Relaxed structures from a DFT study of these cases:
- In on Si's site with added H near the interface of HfO2 on Si(001)
- In on Si's site near the interface of HfO2 on Si(001)

They can include metastable forms and reference structures, such as a clean host or a free molecule. Learned potentials proposed many of the starting structures, and made any amorphous part.

A periodic cell (H5Hf39InO90Si103), relaxed in r2SCAN:
238
Lattice="10.8885 0 0 0 10.8885 0 -0.3885 -0.5417 31.6355" pbc="T T T"
O 1.341 9.347 0.147
O 1.199 4.139 0.258
Si 7.646 8.371 0.364
Si 0.168 10.474 0.39
Si 5.368 10.703 0.416
Si 2.413 3.063 0.519
Si 10.878 5.181 0.641
Si 7.461 3.174 0.709
Si 5.837 4.965 0.708
Si 2.404 8.213 0.663
Si 1.247 1.306 1.659
Si 9.336 9.465 1.671
Si 6.555 1.329 1.814
Si 9.315 4.014 1.909
Si 3.983 4.096 1.902
Si 1.156 6.739 1.945
Si 6.708 6.785 1.878
Si 3.94 9.49 1.861
Si 8.027 -0.03 3.083
Si 10.739 2.592 3.125
Si 2.563 0.006 3.154
Si 5.232 2.649 3.246
Si 2.6 5.434 3.246
Si 5.295 8.114 3.208
Si 10.641 8.141 3.173
Si 8.064 5.461 3.275
Si 9.368 1.288 4.515
Si 1.206 4.008 4.504
Si 6.635 4.05 4.541
Si 1.167 9.511 4.492
Si 6.682 9.507 4.5
Si 3.895 1.31 4.592
Si 3.924 6.793 4.599
Si 9.4 6.795 4.627
Si 10.712 -0.052 5.897
Si 5.308 -0.045 5.883
Si 2.55 2.688 5.917
Si 8.01 2.674 5.868
Si 5.28 5.401 5.922
Si 10.774 5.392 5.899
Si 2.528 8.158 5.891
Si 8.005 8.159 5.916
Si 1.192 1.317 7.241
Si 9.373 4.038 7.217
Si 6.65 6.779 7.249
Si 3.925 9.501 7.227
Si 6.656 1.318 7.263
Si 3.914 4.047 7.291
Si 1.217 6.764 7.283
Si 9.367 9.49 7.294
Si 2.568 -0.036 8.584
Si 5.291 2.675 8.631
Si 10.733 2.692 8.57
Si 8.029 5.411 8.573
Si 5.268 8.131 8.579
Si 10.725 8.116 8.643
Si 8.004 -0.037 8.653
Si 2.569 5.413 8.666
Si 6.67 4.079 9.942
Si 3.888 1.321 9.975
Si 9.419 1.342 9.952
Si 1.159 4.031 9.981
Si 9.359 6.735 9.992
Si 3.955 6.8 9.987
Si 1.234 9.494 9.962
Si 6.606 9.46 9.979
Si 5.197 -0.088 11.329
Si -0.103 -0.018 11.316
Si 2.508 2.665 11.333
Si 8.104 2.769 11.266
Si 5.325 5.432 11.316
Si 2.579 8.146 11.348
Si 7.95 8.06 11.333
Si 10.725 5.395 11.383
Si 6.832 1.195 12.378
Si 9.428 9.41 12.54
Si 3.859 4.116 12.553
Si 1.251 6.756 12.703
Si 1.212 1.313 12.788
Si 9.386 4.049 12.803
Si 6.637 6.71 12.802
Si 3.884 9.469 12.803
H 6.379 1.928 13.613
Si 8.096 -0.084 13.783
Si -0.17 8.105 13.943
Si 2.64 5.417 14.052
Si 5.233 8.066 14.138
Si 2.521 -0.062 14.212
Si -0.104 2.709 14.17
Si 8.021 5.373 14.219
In 5.014 2.93 14.421
Si 6.677 9.595 15.147
Si 9.241 1.298 15.272
Si 9.484 6.775 15.4
Si 1.102 9.387 15.416
Si 1.338 4.086 15.511
Si 3.933 6.697 15.62
Si 3.795 1.146 15.778
Si 6.765 4.156 15.814
Si 8.11 8.339 16.44
Si 1.996 7.601 16.646
Si 10.328 10.595 16.559
Si 0.34 5.855 16.713
Si 5.55 -0.038 16.787
Si 7.726 2.266 16.822
Si 2.896 2.966 16.971
Si 5.175 5.24 17.16
O 9.171 9.49 17.203
O 6.628 1.108 17.323
O 6.991 7.637 17.345
O 4.072 4.017 17.57
O 10.594 0.432 18.015
H 8.516 2.635 18.018
H 2.2 8.037 18.046
O 5.069 9.845 18.01
O -0.03 5.402 18.22
O 2.342 2.47 18.427
O 5.67 5.822 18.61
Hf 5.973 8.01 19.052
Hf 9.217 10.244 19.312
O 7.717 8.989 19.417
Hf 0.977 1.411 19.489
O 1.668 10.315 19.545
O 3.896 7.911 19.603
Hf 3.67 10.008 19.723
O 10.546 2.845 19.801
O 8.063 0.903 19.901
O 4.312 1.077 19.924
O 8.556 6.165 19.853
O 5.95 3.039 20.04
Hf 10.09 4.871 19.973
Hf 3.911 3.187 20.206
O 10.114 8.761 20.3
O 2.467 4.586 20.511
Hf 6.812 4.981 20.478
O 8.483 3.79 20.666
O 5.48 9.753 20.651
O 10.471 0.39 20.794
Hf 6.222 0.927 20.783
O 6.511 7.164 20.794
O 2.06 1.975 21.1
O 4.801 5.079 21.085
Hf 3.326 6.633 21.152
Hf 8.383 7.876 21.191
Hf 9.191 2.023 21.395
O 0.324 5.288 21.549
Hf 0.847 9.591 21.485
O 1.506 7.658 21.588
O 2.936 10.086 21.645
O 7.631 9.898 21.895
O 7.29 1.964 22.195
O 4.027 2.893 22.247
Hf 1.646 3.827 22.302
O 9.123 6.359 22.424
O 4.399 7.689 22.352
O 6.889 4.944 22.519
O -0.24 2.841 22.573
O 5.231 0.491 22.658
Hf 3.186 0.885 22.758
O 10.168 8.745 22.846
Hf 5.699 9.12 22.756
O 3.018 5.454 22.949
Hf 0.146 6.778 23.005
Hf 4.996 4.542 23.237
O 1.055 -0.236 23.274
O 7.415 7.98 23.276
O 9.207 0.791 23.405
O 2.027 2.275 23.701
Hf 8.615 9.774 23.73
Hf 7.827 6.024 24.029
Hf 0.196 1.495 24.099
Hf 6.773 1.503 24.105
O 0.85 5.057 24.068
O 5.957 3.256 24.425
O 1.622 7.749 24.352
O 6.672 10.371 24.433
O 3.289 -0.233 24.506
O 5.717 6.01 24.522
O 9.925 6.673 24.847
O 4.962 8.609 24.763
Hf 2.606 6.017 24.959
O 3.652 4.264 25.098
O 8.54 4.432 25.221
Hf 1.648 9.595 25.274
O 5.128 1.342 25.607
O 0.241 2.877 25.55
O 8.859 9.631 25.718
O 0.713 0.414 25.805
O 7.991 1.529 25.773
Hf 10.509 4.82 25.776
O 7.645 7.051 25.86
Hf 4.773 10.286 25.906
Hf 5.668 7.272 26.102
Hf 4.388 3.013 26.401
O 3.654 6.852 26.497
O 1.404 5.678 26.557
Hf 9.4 7.785 26.582
O 0.342 8.722 26.742
O 3.046 9.502 26.797
Hf 7.798 3.302 26.857
O 5.942 4.207 26.898
O 6.227 9.216 27.058
Hf 8.005 -0.119 27.32
O 2.509 2.709 27.34
Hf 0.478 1.842 27.368
O 9.773 3.397 27.368
O 9.889 6.007 27.52
O 4.49 0.335 27.95
O 9.815 0.514 27.874
O 7.092 1.716 28.026
Hf 2.333 6.687 28.128
O 6.112 6.749 28.115
O 8.89 8.914 28.225
O 1.432 0.236 28.557
O 7.825 4.339 28.749
O 3.676 5.305 28.682
Hf -0.072 9.736 28.688
O 4.733 2.968 28.762
Hf 3.12 9.945 28.819
Hf 5.859 4.907 28.879
Hf 10.093 4.641 29.025
O 1.638 8.478 29.009
O 0.535 2.991 29.097
O 6.932 -0.427 29.2
Hf 2.512 3.634 29.15
O 1.201 5.384 29.191
O 4.377 8.453 29.245
Hf 6.362 8.494 29.178
Hf 5.63 1.182 29.282
O 7.493 7.351 30.473
O 10.209 10.247 30.517
O 4.424 -0.031 30.649
O 2.788 2.422 30.723
O 5.358 4.872 30.795
H 7.288 2.303 30.865
O 9.769 5.125 30.92
H 2.668 6.997 31.142
O 6.094 9.01 31.566

A periodic cell (H5Hf39InO90Si103, charge +1, net moment 1 μB), relaxed in r2SCAN:
238
Lattice="10.8885 0 0 0 10.8885 0 -0.3885 -0.5417 31.6355" pbc="T T T"
O 1.332 9.34 0.15
O 1.195 4.132 0.26
Si 7.645 8.366 0.361
Si 0.163 10.47 0.39
Si 5.366 10.698 0.41
Si 2.411 3.058 0.514
Si 10.875 5.176 0.638
Si 7.457 3.169 0.705
Si 5.833 4.96 0.707
Si 2.4 8.207 0.656
Si 1.244 1.301 1.655
Si 9.33 9.46 1.668
Si 6.551 1.323 1.807
Si 9.31 4.008 1.903
Si 3.979 4.089 1.899
Si 1.153 6.733 1.94
Si 6.705 6.779 1.875
Si 3.936 9.483 1.853
Si 2.559 0 3.145
Si 8.021 -0.036 3.078
Si 10.735 2.586 3.119
Si 5.227 2.639 3.239
Si 2.595 5.427 3.241
Si 5.289 8.108 3.201
Si 10.635 8.135 3.165
Si 8.059 5.454 3.269
Si 9.362 1.283 4.506
Si 1.2 4.001 4.496
Si 6.63 4.04 4.528
Si 1.161 9.504 4.478
Si 6.674 9.502 4.493
Si 3.889 1.302 4.584
Si 3.919 6.787 4.589
Si 9.395 6.79 4.617
Si 5.3 -0.053 5.88
Si 10.707 -0.06 5.886
Si 2.542 2.68 5.91
Si 8.003 2.668 5.861
Si 5.275 5.39 5.909
Si 10.767 5.385 5.893
Si 2.52 8.152 5.881
Si 7.999 8.153 5.908
Si 1.183 1.308 7.23
Si 9.363 4.035 7.206
Si 6.645 6.765 7.23
Si 3.912 9.491 7.218
Si 6.649 1.312 7.252
Si 3.908 4.039 7.276
Si 1.209 6.76 7.27
Si 9.362 9.486 7.28
Si 2.555 -0.043 8.581
Si 7.999 -0.043 8.645
Si 5.282 2.669 8.624
Si 10.717 2.682 8.56
Si 8.021 5.409 8.571
Si 5.258 8.11 8.561
Si 10.719 8.112 8.639
Si 2.563 5.406 8.656
Si 9.405 1.338 9.947
Si 6.665 4.068 9.931
Si 6.604 9.434 9.941
Si 3.887 1.305 9.963
Si 1.144 4.028 9.955
Si 9.358 6.733 9.986
Si 3.945 6.789 9.978
Si 1.221 9.488 9.959
Si 5.231 -0.101 11.3
Si -0.122 -0.018 11.318
Si 2.492 2.659 11.318
Si 8.08 2.755 11.273
Si 5.318 5.415 11.318
Si 2.577 8.142 11.345
Si 7.943 8.065 11.328
Si 10.727 5.39 11.377
Si 6.735 1.282 12.42
Si 3.83 4.115 12.545
Si 9.376 9.45 12.546
Si 1.25 6.752 12.692
Si 1.196 1.311 12.784
Si 9.383 4.045 12.782
Si 6.624 6.719 12.789
Si 3.888 9.478 12.777
Si 8.014 -0.019 13.806
In 5.035 2.349 13.943
Si 10.697 8.123 13.94
Si 2.645 5.401 14.09
Si 5.223 8.076 14.128
Si 2.504 -0.081 14.202
Si -0.119 2.713 14.167
Si 8.056 5.415 14.189
H 5.632 3.946 14.878
Si 6.667 9.581 15.157
Si 9.23 1.304 15.278
Si 9.492 6.791 15.41
Si 1.085 9.386 15.417
Si 1.32 4.08 15.514
Si 3.927 6.725 15.619
Si 3.793 1.136 15.763
Si 6.787 4.248 15.82
Si 8.101 8.34 16.464
Si 10.318 10.602 16.567
Si 0.343 5.857 16.728
Si 1.99 7.614 16.655
Si 5.532 -0.063 16.792
Si 7.674 2.259 16.783
Si 2.913 2.98 16.946
Si 5.16 5.294 17.177
O 9.164 9.496 17.203
O 6.592 1.114 17.303
O 6.984 7.628 17.359
O 4.099 4.027 17.487
O 10.597 0.438 18.014
H 8.408 2.774 17.965
O 5.057 9.839 18.016
H 2.209 8.05 18.052
O -0.032 5.405 18.226
O 2.371 2.453 18.39
O 5.652 5.833 18.63
Hf 5.976 8.015 19.09
Hf 9.231 10.249 19.323
O 7.73 8.991 19.418
Hf 0.998 1.425 19.492
O 1.674 10.322 19.54
O 3.896 7.907 19.611
Hf 3.669 10.005 19.741
O 10.558 2.85 19.79
O 8.076 0.912 19.887
O 4.34 1.066 19.933
O 8.56 6.159 19.851
O 5.971 3.045 20.038
Hf 10.097 4.872 19.992
Hf 3.944 3.176 20.256
O 10.128 8.759 20.3
O 2.49 4.575 20.515
Hf 6.828 4.973 20.508
O 5.492 9.73 20.649
O 8.502 3.79 20.69
O 10.485 0.395 20.789
Hf 6.245 0.891 20.797
O 6.526 7.16 20.813
O 2.083 1.975 21.098
O 4.818 5.071 21.111
Hf 3.33 6.626 21.167
Hf 8.401 7.878 21.201
Hf 9.202 2.018 21.407
Hf 0.853 9.591 21.492
O 0.345 5.293 21.552
O 1.517 7.66 21.594
O 2.942 10.081 21.65
O 7.639 9.911 21.89
O 7.297 1.951 22.199
O 4.055 2.876 22.274
Hf 1.655 3.828 22.312
O 9.136 6.356 22.421
O 4.406 7.685 22.36
O 6.908 4.935 22.538
O -0.227 2.841 22.57
O 5.238 0.466 22.663
Hf 3.192 0.872 22.779
O 10.175 8.747 22.843
Hf 5.709 9.11 22.773
O 3.027 5.448 22.958
Hf 0.158 6.78 23.014
O 1.067 -0.231 23.273
Hf 5.011 4.542 23.263
O 7.436 7.987 23.275
O 9.224 0.792 23.399
O 2.036 2.275 23.704
Hf 8.625 9.78 23.738
Hf 7.844 6.028 24.04
Hf 0.205 1.496 24.107
Hf 6.778 1.502 24.114
O 0.857 5.055 24.072
O 5.982 3.261 24.446
O 1.628 7.747 24.358
O 6.689 10.369 24.442
O 3.293 -0.241 24.515
O 5.733 6.017 24.526
O 9.932 6.676 24.849
O 4.973 8.611 24.767
Hf 2.614 6.015 24.97
O 3.667 4.265 25.107
O 8.551 4.435 25.225
Hf 1.653 9.589 25.29
O 5.126 1.341 25.599
O 0.253 2.878 25.555
O 8.879 9.634 25.72
O 0.719 0.412 25.808
O 8.003 1.528 25.771
Hf 10.519 4.819 25.782
O 7.654 7.057 25.863
Hf 4.779 10.286 25.916
Hf 5.677 7.273 26.111
Hf 4.396 3.01 26.414
O 3.662 6.856 26.5
O 1.412 5.678 26.563
Hf 9.409 7.785 26.59
O 0.354 8.717 26.753
O 3.052 9.5 26.805
Hf 7.802 3.304 26.855
O 5.947 4.212 26.904
O 6.235 9.216 27.062
Hf 8.015 -0.118 27.322
O 2.515 2.711 27.345
Hf 0.485 1.842 27.374
O 9.778 3.397 27.369
O 9.896 6.006 27.521
O 4.495 0.338 27.95
O 9.822 0.515 27.878
O 7.092 1.715 28.018
Hf 2.341 6.691 28.137
O 6.122 6.75 28.118
O 8.896 8.915 28.228
O 1.438 0.238 28.56
O 3.683 5.308 28.684
Hf -0.065 9.737 28.694
O 4.739 2.969 28.764
O 7.831 4.336 28.751
Hf 3.126 9.947 28.829
Hf 5.867 4.908 28.883
Hf 10.097 4.64 29.027
O 1.645 8.483 29.021
O 0.54 2.994 29.099
O 6.938 -0.425 29.203
Hf 2.517 3.638 29.153
O 1.206 5.387 29.196
O 4.382 8.451 29.244
Hf 6.367 8.495 29.18
Hf 5.637 1.183 29.282
O 7.495 7.345 30.473
O 10.205 10.25 30.52
O 4.421 -0.035 30.645
O 2.791 2.42 30.723
O 5.354 4.87 30.797
H 7.289 2.299 30.862
O 9.765 5.124 30.922
H 2.664 6.99 31.136
O 6.094 9.006 31.566

A periodic cell (H5Hf39InO90Si103, charge +2), relaxed in r2SCAN:
238
Lattice="10.8885 0 0 0 10.8885 0 -0.3885 -0.5417 31.6355" pbc="T T T"
O 1.334 9.344 0.155
O 1.192 4.132 0.269
Si 7.647 8.372 0.36
Si 0.163 10.472 0.385
Si 5.371 10.705 0.408
Si 2.411 3.062 0.51
Si 10.872 5.178 0.634
Si 2.403 8.209 0.649
Si 7.462 3.173 0.7
Si 5.836 4.961 0.703
Si 1.245 1.303 1.648
Si 9.332 9.463 1.667
Si 6.554 1.329 1.806
Si 3.938 9.487 1.847
Si 9.309 4.012 1.903
Si 3.982 4.09 1.896
Si 1.156 6.736 1.933
Si 6.707 6.782 1.871
Si 2.56 0.003 3.139
Si 8.023 -0.032 3.076
Si 10.737 2.588 3.114
Si 5.23 2.644 3.238
Si 2.595 5.429 3.236
Si 5.29 8.112 3.196
Si 10.638 8.138 3.159
Si 8.059 5.457 3.267
Si 9.363 1.287 4.499
Si 1.201 4.003 4.487
Si 6.631 4.044 4.526
Si 1.163 9.507 4.469
Si 6.674 9.506 4.486
Si 3.89 1.305 4.576
Si 3.92 6.79 4.58
Si 9.397 6.794 4.608
Si 5.3 -0.05 5.877
Si 10.708 -0.057 5.883
Si 2.542 2.683 5.906
Si 8.006 2.67 5.862
Si 5.275 5.395 5.907
Si 10.768 5.388 5.888
Si 2.521 8.156 5.877
Si 8 8.157 5.904
Si 1.183 1.311 7.221
Si 6.649 1.315 7.244
Si 9.365 4.04 7.2
Si 6.646 6.771 7.222
Si 3.91 9.495 7.21
Si 3.907 4.043 7.267
Si 1.209 6.763 7.259
Si 9.362 9.488 7.272
Si 2.55 -0.043 8.58
Si 7.998 -0.04 8.644
Si 5.281 2.672 8.622
Si 10.719 2.686 8.56
Si 8.021 5.415 8.57
Si 5.259 8.117 8.558
Si 10.72 8.115 8.64
Si 2.562 5.409 8.655
Si 9.408 1.339 9.938
Si 6.664 4.072 9.92
Si 6.607 9.436 9.936
Si 3.884 1.308 9.951
Si 1.145 4.034 9.95
Si 9.358 6.737 9.982
Si 3.943 6.796 9.966
Si 1.217 9.489 9.957
Si 5.225 -0.099 11.301
Si -0.127 -0.014 11.323
Si 2.492 2.656 11.323
Si 8.083 2.764 11.27
Si 5.321 5.424 11.314
Si 2.576 8.143 11.347
Si 7.941 8.07 11.336
Si 10.726 5.391 11.382
Si 6.736 1.286 12.396
Si 3.828 4.128 12.524
Si 9.369 9.458 12.549
Si 1.251 6.75 12.687
Si 1.192 1.312 12.786
Si 9.381 4.048 12.783
Si 6.623 6.722 12.79
Si 3.885 9.479 12.775
Si 7.997 -0.001 13.829
In 5.04 2.36 13.943
Si 10.694 8.127 13.952
Si 2.651 5.393 14.108
Si 5.218 8.077 14.129
Si 2.5 -0.083 14.203
Si -0.124 2.714 14.169
Si 8.053 5.416 14.193
H 5.629 3.951 14.881
Si 6.659 9.579 15.158
Si 9.23 1.315 15.292
Si 9.488 6.79 15.411
Si 1.086 9.388 15.423
Si 1.309 4.079 15.512
Si 3.927 6.73 15.622
Si 3.796 1.14 15.742
Si 6.786 4.253 15.821
Si 8.094 8.34 16.478
Si 10.315 10.602 16.576
Si 0.341 5.859 16.738
Si 1.992 7.618 16.664
Si 5.53 -0.063 16.8
Si 7.672 2.266 16.801
Si 2.907 2.981 16.947
Si 5.157 5.298 17.182
O 9.16 9.495 17.197
O 6.588 1.117 17.295
O 6.967 7.625 17.351
O 4.094 4.031 17.454
O 10.593 0.436 18.016
H 8.391 2.785 17.987
O 5.044 9.841 18.009
H 2.218 8.053 18.059
O -0.032 5.4 18.227
O 2.368 2.437 18.376
O 5.642 5.832 18.632
Hf 5.971 8.011 19.108
Hf 9.231 10.248 19.334
O 7.732 8.984 19.409
Hf 1.001 1.424 19.504
O 1.671 10.318 19.537
O 3.893 7.904 19.61
O 10.558 2.848 19.787
O 8.557 6.151 19.845
Hf 3.664 10.003 19.751
O 8.076 0.913 19.882
O 4.349 1.059 19.935
O 5.979 3.045 20.031
Hf 10.095 4.867 20.003
Hf 3.957 3.169 20.285
O 10.129 8.753 20.298
O 2.496 4.564 20.517
Hf 6.833 4.963 20.52
O 5.495 9.714 20.642
O 8.507 3.786 20.706
O 10.484 0.391 20.792
Hf 6.25 0.87 20.804
O 6.529 7.152 20.816
O 2.09 1.971 21.101
O 4.822 5.063 21.122
Hf 3.329 6.617 21.173
Hf 8.406 7.874 21.203
Hf 9.201 2.011 21.417
Hf 0.851 9.584 21.497
O 0.351 5.29 21.553
O 1.518 7.655 21.595
O 2.94 10.075 21.653
O 7.644 9.911 21.881
O 7.292 1.942 22.201
O 4.07 2.861 22.289
Hf 1.653 3.825 22.319
O 9.137 6.35 22.415
O 4.406 7.68 22.359
O 6.912 4.926 22.546
O -0.224 2.837 22.57
O 5.237 0.445 22.663
Hf 3.192 0.861 22.792
O 10.174 8.742 22.838
Hf 5.71 9.101 22.779
O 3.028 5.442 22.96
Hf 0.159 6.776 23.017
O 1.067 -0.235 23.275
Hf 5.015 4.538 23.276
O 7.441 7.986 23.271
O 9.227 0.79 23.395
O 2.037 2.271 23.706
Hf 8.626 9.779 23.739
Hf 7.848 6.026 24.042
Hf 0.206 1.491 24.112
Hf 6.775 1.498 24.119
O 0.857 5.05 24.072
O 1.626 7.743 24.359
O 6.697 10.364 24.442
O 3.289 -0.251 24.521
O 5.992 3.262 24.462
O 5.735 6.018 24.526
O 9.93 6.673 24.847
O 4.975 8.61 24.766
Hf 2.614 6.012 24.972
O 3.67 4.262 25.108
O 8.552 4.434 25.222
Hf 1.651 9.582 25.297
O 5.12 1.336 25.59
O 0.254 2.874 25.557
O 8.89 9.633 25.718
O 0.717 0.407 25.811
O 8.006 1.526 25.768
Hf 10.518 4.814 25.782
O 7.654 7.057 25.863
Hf 4.778 10.282 25.92
Hf 5.676 7.271 26.113
Hf 4.396 3.006 26.416
O 3.66 6.855 26.5
O 1.41 5.673 26.562
Hf 9.408 7.781 26.591
O 0.357 8.707 26.763
O 3.054 9.494 26.809
Hf 7.799 3.306 26.85
O 5.943 4.216 26.905
O 6.238 9.216 27.059
Hf 8.017 -0.116 27.318
O 2.515 2.711 27.344
Hf 0.484 1.84 27.377
O 9.774 3.393 27.369
O 9.894 6.002 27.52
O 4.493 0.341 27.947
O 9.822 0.512 27.88
O 7.086 1.716 28.008
Hf 2.332 6.69 28.134
O 6.122 6.752 28.118
O 8.892 8.913 28.227
O 1.436 0.236 28.563
O 3.678 5.313 28.686
Hf -0.064 9.735 28.692
O 4.737 2.972 28.764
O 7.828 4.336 28.751
Hf 3.127 9.946 28.829
Hf 5.865 4.911 28.88
Hf 10.092 4.637 29.024
O 1.65 8.482 29.029
O 0.539 2.994 29.101
Hf 2.516 3.641 29.148
O 6.941 -0.419 29.202
O 1.201 5.387 29.197
Hf 6.38 8.5 29.173
Hf 5.636 1.185 29.276
O 4.398 8.467 29.257
O 7.501 7.35 30.476
O 10.2 10.248 30.519
O 4.425 -0.022 30.652
O 2.791 2.425 30.724
O 5.35 4.874 30.798
H 7.303 2.301 30.863
O 9.758 5.123 30.922
H 2.67 6.993 31.132
O 6.102 9.015 31.577

A periodic cell (H5Hf39InO90Si103), relaxed in r2SCAN:
238
Lattice="10.8885 0 0 0 10.8885 0 -0.3885 -0.5417 31.6355" pbc="T T T"
O 1.324 9.353 0.15
O 1.183 4.146 0.263
Si 7.635 8.38 0.372
Si 0.153 10.482 0.391
Si 5.353 10.705 0.418
Si 2.399 3.073 0.526
Si 10.863 5.19 0.642
Si 7.441 3.181 0.715
Si 5.821 4.973 0.711
Si 2.388 8.22 0.669
Si 1.23 1.316 1.661
Si 9.319 9.48 1.678
Si 6.532 1.337 1.818
Si 9.296 4.026 1.91
Si 3.965 4.11 1.909
Si 6.691 6.795 1.878
Si 3.921 9.499 1.865
Si 1.136 6.75 1.95
Si 8.008 -0.016 3.09
Si 10.719 2.603 3.125
Si 2.545 0.019 3.155
Si 5.279 8.123 3.208
Si 10.622 8.155 3.178
Si 5.213 2.661 3.252
Si 2.578 5.446 3.254
Si 8.044 5.475 3.276
Si 9.347 1.308 4.52
Si 1.179 4.02 4.508
Si 6.615 4.067 4.543
Si 1.147 9.528 4.494
Si 6.66 9.518 4.502
Si 3.871 1.324 4.597
Si 3.907 6.808 4.599
Si 9.375 6.812 4.628
Si 5.286 -0.034 5.885
Si 10.69 -0.035 5.902
Si 2.521 2.701 5.923
Si 7.994 2.702 5.875
Si 5.256 5.414 5.928
Si 10.745 5.407 5.904
Si 2.514 8.178 5.889
Si 7.983 8.175 5.923
Si 6.639 1.335 7.248
Si 9.349 4.064 7.241
Si 3.902 9.517 7.235
Si 1.163 1.333 7.253
Si 3.888 4.055 7.293
Si 1.2 6.78 7.266
Si 6.629 6.789 7.252
Si 9.348 9.506 7.298
Si 2.54 -0.018 8.599
Si 7.993 0.002 8.648
Si 5.272 2.68 8.623
Si 10.706 2.712 8.598
Si 7.994 5.437 8.607
Si 5.25 8.148 8.584
Si 10.715 8.124 8.639
Si 2.533 5.425 8.663
Si 6.626 4.08 9.947
Si 3.867 1.337 9.979
Si 9.378 1.378 9.983
Si 1.131 4.058 10.004
Si 3.903 6.826 9.971
Si 9.341 6.78 10
Si 1.196 9.514 9.97
Si 6.581 9.516 9.953
Si -0.128 0.018 11.336
Si 5.208 -0.049 11.335
Si 8.033 2.773 11.323
Si 5.23 5.424 11.287
Si 2.548 8.164 11.35
Si 7.954 8.175 11.303
Si 2.507 2.694 11.362
Si 10.677 5.408 11.424
H 7.836 5.574 11.771
Si 6.662 1.334 12.499
Si 3.877 4.096 12.611
Si 6.866 6.505 12.602
Si 9.382 9.492 12.582
Si 1.242 6.755 12.7
Si 1.24 1.299 12.795
Si 9.38 4.027 12.843
Si 3.923 9.44 12.771
Si 8.001 0.022 13.826
Si 10.698 8.129 13.952
Si 2.646 5.401 14.091
Si 5.272 8.016 14.097
Si 2.568 -0.085 14.219
Si -0.082 2.682 14.188
In 5.314 2.707 14.201
Si 8.067 5.306 14.347
Si 6.672 9.547 15.121
Si 9.253 1.304 15.31
Si 9.513 6.773 15.426
Si 1.121 9.382 15.417
Si 1.346 4.067 15.526
Si 3.973 6.681 15.613
Si 3.892 1.179 15.687
Si 6.739 4.077 15.83
Si 8.12 8.334 16.458
Si 2.041 7.611 16.644
Si 10.339 10.584 16.565
Si 0.385 5.856 16.743
Si 5.551 -0.078 16.797
Si 7.738 2.234 16.875
Si 2.941 2.947 16.953
Si 5.187 5.204 17.17
O 9.175 9.486 17.211
O 6.668 1.027 17.331
O 6.998 7.626 17.35
O 4.078 3.999 17.607
O 10.609 0.41 18.026
H 2.256 8.064 18.037
O 5.063 9.813 18.015
H 8.49 2.607 18.093
O 0.01 5.415 18.248
O 2.369 2.392 18.383
O 5.694 5.8 18.613
Hf 5.981 7.984 19.064
Hf 9.229 10.227 19.318
O 7.727 8.969 19.424
Hf 0.993 1.393 19.485
O 3.906 7.883 19.613
O 1.678 10.291 19.556
Hf 3.678 9.983 19.732
O 10.568 2.832 19.801
O 8.079 0.883 19.912
O 4.333 1.049 19.933
O 8.571 6.145 19.856
O 5.969 3.015 20.042
Hf 10.107 4.854 19.984
Hf 3.932 3.162 20.208
O 10.125 8.742 20.304
O 2.481 4.555 20.507
Hf 6.827 4.957 20.481
O 8.501 3.771 20.676
O 5.489 9.722 20.657
O 10.485 0.373 20.797
Hf 6.24 0.891 20.795
O 6.525 7.138 20.802
O 2.08 1.954 21.096
O 4.814 5.055 21.086
Hf 3.333 6.607 21.157
Hf 8.396 7.855 21.195
Hf 9.204 2.003 21.402
Hf 0.857 9.573 21.49
O 0.342 5.271 21.555
O 1.516 7.639 21.593
O 2.949 10.063 21.654
O 7.633 9.888 21.901
O 7.302 1.942 22.202
O 4.045 2.871 22.251
Hf 1.662 3.804 22.301
O 9.135 6.338 22.427
O 4.41 7.661 22.357
O 6.901 4.925 22.523
O -0.224 2.822 22.574
O 5.242 0.466 22.665
Hf 3.199 0.866 22.762
O 10.174 8.727 22.848
Hf 5.706 9.096 22.764
O 3.028 5.429 22.951
Hf 0.157 6.76 23.011
Hf 5.008 4.523 23.24
O 1.064 -0.255 23.279
O 7.427 7.963 23.277
O 9.222 0.773 23.408
O 2.041 2.255 23.703
Hf 8.623 9.759 23.733
Hf 7.837 6.008 24.033
Hf 0.208 1.478 24.104
Hf 6.781 1.486 24.111
O 0.86 5.04 24.073
O 5.972 3.241 24.432
O 1.631 7.731 24.356
O 6.682 10.353 24.444
O 3.297 -0.252 24.51
O 5.727 5.993 24.525
O 4.97 8.592 24.766
O 9.933 6.658 24.851
Hf 2.615 5.998 24.963
O 3.662 4.245 25.103
O 8.549 4.418 25.224
Hf 1.656 9.578 25.279
O 5.132 1.327 25.607
O 0.25 2.862 25.553
O 8.87 9.617 25.721
O 0.725 0.4 25.811
O 8 1.514 25.776
Hf 10.518 4.805 25.78
O 7.653 7.037 25.862
Hf 4.78 10.27 25.909
Hf 5.676 7.255 26.106
Hf 4.393 2.996 26.408
O 3.661 6.839 26.498
O 1.412 5.664 26.561
Hf 9.409 7.772 26.586
O 0.351 8.706 26.746
O 3.052 9.487 26.801
Hf 7.803 3.289 26.858
O 5.945 4.193 26.903
O 6.233 9.2 27.062
Hf 8.012 -0.133 27.321
O 2.515 2.695 27.345
Hf 0.484 1.829 27.372
O 9.778 3.384 27.37
O 9.896 5.993 27.522
O 4.496 0.324 27.95
O 9.821 0.501 27.874
O 7.095 1.702 28.025
Hf 2.34 6.679 28.13
O 6.119 6.735 28.119
O 8.899 8.901 28.227
O 1.436 0.226 28.562
O 3.681 5.295 28.68
Hf -0.068 9.725 28.695
O 4.737 2.956 28.77
O 7.83 4.326 28.752
Hf 3.123 9.936 28.823
Hf 5.863 4.894 28.883
Hf 10.099 4.63 29.028
O 1.641 8.469 29.016
O 0.54 2.982 29.099
O 6.936 -0.44 29.202
Hf 2.516 3.627 29.153
O 1.207 5.375 29.194
O 4.375 8.437 29.246
Hf 6.359 8.483 29.181
Hf 5.636 1.17 29.284
O 7.489 7.355 30.484
O 10.198 10.252 30.516
O 4.413 -0.038 30.643
O 2.782 2.428 30.736
O 5.351 4.875 30.796
H 7.267 2.308 30.87
O 9.762 5.131 30.916
H 2.654 7.001 31.151
O 6.081 9.014 31.572
